Calculated properties

Compound & Symmetry & Theory & Remark & Energy relative to the composition-weighted average of SnCu and SnAg in their P63/mmc forms [meV per atom] \\
\hline
Sn6CuAg5 & R-3 & r2SCAN & doubtful: the cell and its end members may not have kept one structure & 7.104 \\